DFT results

rev-vdW-DF2 gives Cl substituting for Co at the coincidence interface of B20 CoSi(001) with two sheets of graphene (1 solute per 0.77 nm², 4:15 surface-cell coincidence, twist 15°, graphene strain 0.8% and -3%) (remark: the same calculation in r2SCAN missed its lab check; an idealized interface, with no sites tried inside the graphene; the interface was relaxed in a higher electronic state) a Rice-Wang embrittlement energy per solute atom, signed negative for embrittlers and positive for cohesion enhancers, solute ending up on the CoSi fracture surface of -1.53 eV.

r²SCAN + Landauer transport gives interstitial H at the (211) twin boundary in θ-CuAl2 (GB solute coverage = 1.36 atoms nm⁻²) (remark: this method missed its lab check on pure metals' clean boundaries; may include another fault beside the boundary; may not be converged) a solute-induced increase in specific grain boundary resistance of 0.041 fΩ m², a specific resistance of 0.954 fΩ m², a mean reflection coefficient for electrons of 47.6 % and a G/A (Landauer) of 0.4985 ×10¹⁵ S/m².